Calculated properties

Task: estimate the r²SCAN+rVV10 result for a hexagonal gallium nitride (10-10)/rhombohedral alumina (01-12) junction.
Answer: ideal work of separation 1.27 J m-2, minimum distance across the interface d_min 1.93 Å and dipole-induced potential shift at the interface 0.285 eV